DFT results

Crystal, Symmetry, Theory, Remark, Average band velocity magnitude at EF [10⁵ m/s]
ScLaCa2, "P4mm, tetragonal", GGA-PBEsol, doubtful, 1.554